According to HSE06+D3, SbCl5 (antimony(V) chloride) (P63/mmc) (remark: doubtful) has an orientationally averaged effective hole mass (harmonic average) of 4.670 m_0.
At the DFT-LDA level, BiSeI (bismuth selenide iodide) (P21/m) ((100) in-plane biaxial strain of +1%, no out-of-plane cell relaxation) shows an orientationally averaged effective hole mass (harmonic average) of 2.967 m_0.
At the r2SCAN+D3(BJ) level, C4H16Cl6N2Pt (Immm) (P = 2 GPa) (remark: doubtful) shows an orientationally averaged effective hole mass (harmonic average) of 3.935 m_0.
According to r2SCAN+D3(BJ), C5H4N2S2 (P21/m) (remark: doubtful) has an orientationally averaged effective hole mass (harmonic average) of 3.474 m_0.
According to DFT (PBEsol), MgSb2O6 (magnesium antimonate) (P-31m) (remark: doubtful) has an orientationally averaged effective hole mass (harmonic average) of 3.045 m_0.
At the r2SCAN meta-GGA level, Sr2TeSeV4O16 (C2/m) (remark: doubtful) shows an orientationally averaged effective hole mass (harmonic average) of 2.510 m_0.
At the DFT (PBEsol) level, Na3Ba3Sb2Bi (P-62m) shows an orientationally averaged effective hole mass (harmonic average) of 0.202 m_0.
According to DFT (PBEsol), CdHgZn4Te6 (P3m1) has an orientationally averaged effective hole mass (harmonic average) of 0.162 m_0.
At the r2SCAN meta-GGA level, SrTa2Sb2O11 (Cm) (remark: doubtful) shows an orientationally averaged effective hole mass (harmonic average) of 7.584 m_0.
At the r2SCAN+D3(BJ) level, C4O2Se4 (P21/c) ((010) plane strained biaxially by -0.75%) shows an orientationally averaged effective hole mass (harmonic average) of 2.961 m_0, a strain energy per atom of 0.311 meV per atom and a direction-averaged in-plane stress σip (positive for tension) of -0.370 GPa.
At the DFT (PBEsol) level, NaBBr4 (Cmcm) shows an orientationally averaged effective hole mass (harmonic average) of 2.180 m_0.
According to r2SCAN meta-GGA, Sr2NaAuO4 (P4/mmm) (remark: doubtful: two programs disagree under PBEsol) has an orientationally averaged effective hole mass (harmonic average) of 1.345 m_0.
At the r2SCAN meta-GGA level, C14H14Cl2N2OZn (P-1) (at 1 GPa) (remark: doubtful) shows an orientationally averaged effective hole mass (harmonic average) of 1.801 m_0.
According to DFT (PBEsol), BaHOBr (P63mc) (same cell size and shape as SrHOBr) (remark: doubtful: two programs disagree under PBEsol) has an orientationally averaged effective hole mass (harmonic average) of 2.627 m_0.
At the DFT (PBEsol) level, In4AlP4Sb (Imm2) (remark: doubtful: the gap is so narrow that the bands may be inverted) shows an orientationally averaged effective hole mass (harmonic average) of 0.106 m_0.
At the OFR2 level, S (elemental sulfur) (P3221) (P = 0.5 GPa) shows an orientationally averaged effective hole mass (harmonic average) of 1.690 m_0.